compound  symmetry  case  functional  remark  result
tetragonal ordered Hf0.2Zr0.8Zn  No. 123  (110)-oriented surface, film thickness 9.3 Å  MACE-MPA-0 (machine-learned potential)  -  surface energy σ 1.63 J/m2
rock-salt BiPu  -  W(Pu) defect, 1 of 16 replaced  GGA-PBEsol  -  substitution energy E_sub 4.19 eV
triclinic Bi2Pd2Sr  No. 2  neutral V(Pd) defect (9-fold site), 30 atoms per supercell, pure elements as reference  MACE-MPA-0 (machine-learned potential)  -  formation enthalpy 0.78 eV
orthorhombic GaTa4Te2Se2S4  No. 44  -  GGA-PBEsol  -  density of states within about 0.4 eV of the Fermi energy 0.343 states/eV per atom; G_Hill 32.63 GPa; polycrystalline Young's modulus (Hill) 84.53 GPa; highest Γ-point phonon frequency of the simulation cell 398.4 cm-1; ν_VRH 0.295; polycrystalline longitudinal elastic wave velocity vl 3.834 km/s
tetragonal Al6CoRu5  No. 123  neutral Co(Ru) defect (site 2 of 3), simulation box of 24 atoms  HSE  -  density of states within about 0.4 eV of the Fermi energy 0.457 states/eV per atom
hexagonal SnTi35  No. 191  -  r²SCAN  -  lattice parameter a 9.159 Å; unit cell dimension c 8.456 Å
hexagonal InScS2  No. 194  Sb(S) defect, 1 of 16 replaced  HSE  doubtful: the cells may differ in a second way, such as a distortion that only some of them made, so their differences needn't come from the stated change  substitution energy E_sub 2.85 eV
FeCo2B  -  (010) film, about 10 Å thick, with Mn for the outermost Co  HSEsol  -  calculated band gap Eg 0.00 eV
orthorhombic Ag3Pd4  No. 71  -  r2SCAN+SOC  -  atomic volume 15.8 Å^3/atom
tetragonal ordered La2Pt3Zn0.5Hg0.5Sn4  No. 121  -  PET-MAD-S 1.6 (machine-learned potential)  -  highest Γ-point phonon frequency of the simulation cell 201.5 cm-1
cubic Co6NbTi  No. 225  neutral V(Co) defect, simulation box of 32 atoms  GGA-PBEsol  -  density of states within about 0.4 eV of the Fermi energy 1.281 states/eV per atom; spin polarization around the Fermi energy -9.60 %; total magnetic moment per cell 3.793 Bohr magnetons; largest local spin magnetic moment μ_spin 0.536 Bohr magnetons
monoclinic SnNi6Se2  No. 8  Ga(Sn) defect, 1 of 4 replaced  HSE  -  density of states within about 0.4 eV of the Fermi energy 0.382 states/eV per atom
orthorhombic SnZn5Sc6  No. 65  (010)-oriented surface, film thickness 14.2 Å  GGA-PBEsol  -  surface energy σ 1.52 J/m2
trigonal ordered Hf0.25Ti0.75ZrO  No. 156  -  MACE-MPA-0 (machine-learned potential)  -  elastic constant C44 78.61 GPa; highest Γ-point phonon frequency of the simulation cell 362.7 cm-1; HfZrO–TiZrO mixing energy (P3m1 endmembers as reference) -1.020 meV atom⁻¹; ν_VRH 0.318; polycrystalline longitudinal elastic wave velocity vl 6.360 km/s; transverse acoustic velocity vT in polycrystalline form 3.283 km/s
monoclinic ordered Cs1.5Rb0.5CuP  No. 6  -  HISS  -  calculated maximum bandgap in the neighbourhood of the Fermi energy 1.711 eV; calculated electronic gap between occupied and empty levels 1.711 eV
rhombohedral Ta2NbTi2C5  No. 166  neutral V(Ta) defect, 40 atoms per supercell, pure elements as reference  GGA-PBEsol  -  formation enthalpy 6.11 eV
orthorhombic MnK2I3Cl3  No. 42  -  r²SCAN  -  ⟨dNN⟩ for I 2.737 Å
trigonal RhKTe2  No. 164  -  GGA-PBEsol  -  hole effective mass (harmonic mean over directions) 0.594 m_0; G_Hill 25.44 GPa; polycrystalline Young's modulus (Hill) 64.45 GPa; elastic constant C11 97.11 GPa; elastic constant C12 34.18 GPa
tetragonal ordered CuIn0.5Al0.5Se2  No. 121  (100)-oriented surface, film thickness 11.3 Å  HSE12  -  electron affinity 3.85 eV
tetragonal PtLaAs  No. 109  (110)-oriented surface, film thickness 8.9 Å  WC  doubtful: the gap is so narrow that the bands may be crossed or inverted  calculated band gap Eg 0.02 eV
cubic GaRbCs2F6  No. 225  Cl(F) defect, 1 of 18 replaced  r²SCAN  -  average nearest-neighbor distance at the doped site 2.404 Å; ΔV_atom/V_atom 4.815 %
monoclinic ordered WS1.5Te0.5  No. 8  2D sheet, 2 layers thick  optB86b-vdW  doubtful  IP 5.91 eV
tetragonal BiAu4Pd4  No. 139  (100)-oriented surface, film thickness 8.7 Å  HSE  -  electron work function 4.54 eV
monoclinic TaHf2Se6  No. 12  2D sheet, 2 layers thick  r2SCAN+SOC  -  density of states within about 0.2 eV of the Fermi energy 0.317 states/eV per atom
Ca2YGa6  -  (10-10) film, about 13 Å thick ({11-20} on the underlying hexagonal axes), with Sr for the outermost Ca  HSE12s+SOC  -  calculated band gap Eg 0.00 eV
trigonal Al5GaP5As  No. 156  Ge(Al) defect (site 4 of 5), 1 of 20 replaced  LDA  doubtful: the moment doesn't fit the electron count, so bands are partly filled on this k-mesh  total magnetic moment per cell 0.510 Bohr magnetons; largest local spin magnetic moment μ_spin 0.040 Bohr magnetons
NiSbTe  P213  -  HSE  -  density of states within about 0.4 eV of the Fermi energy 0.399 states/eV per atom
YbPtBi  F-43m  Pd substituting for Pt, 1 in 16  r²SCAN  -  substitution energy E_sub 0.28 eV
monoclinic Mg5SrSe6  No. 12  -  GGA-PBEsol  -  atomic volume 21.8 Å^3/atom
orthorhombic ordered Mg0.5Zn0.5S  No. 62  (001)-oriented surface, film thickness 6.9 Å  r²SCAN  -  calculated band gap Eg 3.42 eV
cubic SrTiO3  Pm-3m  Br substituting for O, 1 in 24  r2SCAN+rVV10  -  substitution energy E_sub 6.11 eV
Ni2PtCo3  -  thin (100)-oriented layer, around 11 Å in thickness, indices relative to the ordered structure's axes  BEEF-vdW  -  electron work function 4.66 eV